cubic Ir$_2$MgO$_4$ (No. 227), neutral O vacancy (V$_\text{O}$), calculated in a cell of 28 atoms by HSE06@PBE -> calculated widest gap near the Fermi level 2.038 eV, calculated gap between filled and empty levels 2.038 eV